- pseudomorphic Co/Al(110): DFT-PBEsol (remark: the same calculation in r2SCAN+rVV10 missed its lab check on wetting; two layers have merged into one denser, buckled layer; a layer relaxed to another structure in this method; includes a change of the substrate itself; a form with a torn or sheared substrate is lower) energy to add 3 monolayers together from the unstrained bulk metal, per cell with one atom in each 0.41 eV